Calculated properties

HfNbZr2Ti2N6 in Amm2 by RPBE => formation energy -1.37 eV/atom
Ge3Sn in P3m1 by PBEsol+D3(BJ) (remark: doubtful: it includes the strain energy of another functional's geometry) => formation energy 0.06 eV/atom
ScAlO3 (scandium aluminum oxide) in R32 by LDA (remark: doubtful: it includes the strain energy of another functional's geometry) => formation energy -3.72 eV/atom
Ni8GeSi7 in Pm by r2SCAN => formation energy -0.44 eV/atom
RuCu2Al6 intermetallic in P-3m1 by PET-MAD-S 1.6 (machine-learned potential) => formation energy -0.27 eV/atom
LiAg3 in I4/mmm by MACE-MPA-0 (machine-learned potential) => formation energy -0.15 eV/atom
GaAlN2 in P4/mmm by r2SCAN+SOC => formation energy -0.79 eV/atom
InGa4As2P3 in P1 by PET-OMat-S+D3(BJ) (machine-learned potential) => formation energy -0.31 eV/atom
MgZn4O5 in Cm by optB88-vdW (remark: doubtful: it includes the strain energy of another functional's geometry) => formation energy -1.92 eV/atom
YSc4N5 (yttrium scandium nitride) in I4/m by revTPSS (remark: doubtful: it includes the strain energy of another functional's geometry) => formation energy -1.93 eV/atom
InGaS2 in R3m by PET-OMAD-S+D3(BJ) (machine-learned potential) => formation energy -0.63 eV/atom
Cd4SSeTe2 in Pmm2 by PBE => formation energy -0.52 eV/atom
Pd4S (palladium sulfide) in P-421c by SevenNet-l3i5 (machine-learned potential) => formation energy -0.18 eV/atom [experimental value: formation enthalpy = -67 kJ/mol (298 K)]
W2Mo intermetallic in C2/m by PET-OMat-S (machine-learned potential) => formation energy -0.01 eV/atom
Al3InGa2P2Sb4 in C2 by r2SCAN => formation energy -0.32 eV/atom
GdCo3Ni2 intermetallic in P6/mmm by PBEsol => formation energy -0.15 eV/atom
VHfS4 in P2/m by MACE-MPA-0 (machine-learned potential) (remark: doubtful: it includes the strain energy of another functional's geometry) => formation energy -1.14 eV/atom
ZrSnS2Se2 in P2/m, two-dimensional crystal, 1 layer thick by PBE+D3(BJ) => formation energy -0.85 eV/atom
Li7Mg in Im-3m by PET-MAD-S 1.6 (machine-learned potential) => formation energy -0.01 eV/atom
α-Ga2O3 in R-3c by LDA => formation energy -2.25 eV/atom [experimental value: Ga2O3 (C2/m): formation enthalpy = -1089 kJ/mol, or -2.257 eV/atom (298.15 K)]
AgMg2GaS4 (silver magnesium gallium sulfide) in Pmn21 by WC (remark: doubtful: it includes the strain energy of another functional's geometry) => formation energy -0.98 eV/atom
cubic PdSe2 by PBEsol => formation energy -0.29 eV/atom
RuGa3 intermetallic in P42/mnm by LDA => formation energy -0.39 eV/atom
RuNi in P4/mmm by PBEsol (remark: doubtful: it includes the strain energy of another functional's geometry) => formation energy 0.18 eV/atom